Ga5CuO8 (No. 216), Cd_i
functional: r2SCAN meta-GGA
remark: with one Cu atom pushed out of its site
volume that one added Cd atom takes up: 27.7 Å³

ZnCd2Se2S (No. 36), Cd_i
functional: r2SCAN+rVV10
remark: with one Zn atom pushed out of its site
volume that one added Cd atom takes up: 27.3 Å³

wurtzite AlN (P63mc), interstitial Cd
functional: r2SCAN meta-GGA
volume that one added Cd atom takes up: 22.2 Å³
change of the cell's net moment with one Cd atom added: 0.00 μB